Crystal; System; Method; Remark; Effective correlation energy U_eff [eV]
O interstitial in amorphous InGaZnO4 (cooling rate 3 K/ps); at a site where it rests at charge 0 as a peroxide ion, with O bonded to Zn at 2.05 Å, In at 2.24 Å, In at 2.26 Å, and O bonded to In at 2.13 Å, In at 2.17 Å; HSE06; "a learned potential made the glass; not checked against measurements, and a related check on crystals missed; a single hole may be bound too weakly; one site in one model; includes a lasting rearrangement of the glass"; -1.05